Simulation summary

Task: estimate the r2SCAN meta-GGA result for PrSi2 (I41/amd).
Answer: compression modulus 84 GPa